DFT results

amorphous indium gallium zinc oxide with an atomic ratio of In:Ga:Zn = 1:2:1, O atom (neighbours Ga at 1.82 Å (which has 4 O), Zn at 1.97 Å (4 O), In at 2.05 Å (5 O)), pristine, quenched model 6, 1 eV broadening, energies calibrated against the measured ZnO peak
functional: r2SCAN with a full core hole
remark: not checked against measurements; a learned potential made the glass
peak cross-section of the O K-edge absorption (1st of 2 peaks): 1.09 Mb
peak cross-section of the O K-edge absorption (2nd of 2 peaks): 0.68 Mb

oxygen vacancy (V_O) in the vicinity of the SiO₂/Si(111) interface, interface 1, depth 1.9 Å into a-SiO₂, 2 silicon neighbors
functional: HSE06
remark: one site in one model; shallow levels aren't counted
stable charge across the gap of Si: 0.00 e

A-La₂O₃, point defect Au_La
functional: r2SCAN
remark: the spin is unsure
unpaired electrons (charge +4): 0.0
unpaired electrons (charge +3): 1
unpaired electrons (charge +2): 0.0
unpaired electrons (charge 0): 0.0
unpaired electrons (charge -2): 0.0
unpaired electrons (charge -4): 0.0

4H-SiC, Si_C-Si_C complex, 4H polytype, charge +1, spin 1/2, on the hexagonal site of C and the hexagonal site of C, about Cs symmetry, nucleus: Si with 3 C at 1.86 to 1.87 Å and 1 Si at 2.22 Å, 2.22 Å from the atom with the most spin, mean of 2 alike
functional: DD-PBE0 on HSE06 geometries
remark: the isotropic part lacks core polarization
isotropic ²⁹Si hyperfine coupling a: -46.3 MHz
axial ²⁹Si hyperfine coupling b (A∥ = a + 2b): -15.5 MHz